compound	symmetry	theory	remark	net magnetization [Bohr magnetons per atom]
Zn3O	P-6m2	r2SCAN	-	0.00
orpiment (diarsenic trisulfide)	-	r2SCAN+rVV10	-	0.00
rhombohedral LaCuO3	-	r2SCAN	-	0.00
ScVN2	I41/amd	PBEsol	-	0.00
AlCr2TiN4	P3m1	r2SCAN	the magnetic order is undecided	0.00
CuAs2	P21/c	HSE06	-	0.00
BaSn2O5	R-3m	r2SCAN	-	0.00
Zr5FeAu2	Fmmm	r2SCAN	-	0.00
Cu2TaO4	P-1	r2SCAN	-	0.07
MgTi2Au	F-43m	r2SCAN	-	0.77
Ru2IrO5	Pmn21	r2SCAN	-	0.00
LaBiSbO6	P2/c	r2SCAN+rVV10	-	0.00